Simulation summary

At the DFT (PBE) level, Be2C (space group No. 225) (+1.5% uniaxial strain along [110]) shows a ΔE vs. the undeformed cell of 2.194 meV atom⁻¹ and a σ (uniaxial, tension positive) of 6.845 GPa.
At the DFT (PBE) level, a two-dimensional crystal of ReMo2WS8 (+2.4% biaxial strain in its plane) shows a work function Φ of 4.44 eV.
At the HSE06 hybrid DFT level, a two-dimensional crystal of Zn3GeSSe2Te shows a valence band maximum below the vacuum level of 5.51 eV.
According to DFT (PBEsol), Mn4Co4CN (space group P4/mmm) has a lattice parameter a of 3.685 angstrom, a unit-cell parameter c of 7.552 angstrom, a density ρ of 7.797 g/cm3, an avg. NN distance rNN of 1.999 angstrom, a distance from cobalt to the closest atom in its first coordination shell of 1.842 angstrom and a longest Co bond length in the first coordination shell of 2.657 angstrom.
According to r2SCAN meta-GGA, Sn4Ni3 (space group No. 12) (+1.6% biaxial strain in the (010) plane) has a theoretical bandgap of 0.00 eV. Experimentally, unstrained Sn4Ni3 (C2/m) has a band gap of 0 eV (metallic, no gap).
According to PET-OMat-S (machine-learned potential), BaZrPb6 (space group P4/mmm) has a formation energy of -0.16 eV/atom.
According to DFT-LDA, a two-dimensional crystal of Sb2S3 (+2% uniaxial strain in its plane, at right angles to a shortest lattice vector, other dimensions held) has a theoretical bandgap of 1.09 eV.
According to PBE+D3, a two-dimensional crystal of Cd2PCl (+1.6% uniaxial strain in its plane, at right angles to a shortest lattice vector) has a ΔE vs. the undeformed cell of 1.023 meV atom⁻¹ and an in-plane uniaxial stress (+ tensile, − compressive) of 0.518 N/m.